DFT results

Crystal  Symmetry  Functional  Volume [Å³/atom]
SrCaAu2Ga2  P-3m1  SevenNet-0 (machine-learned potential)  23.9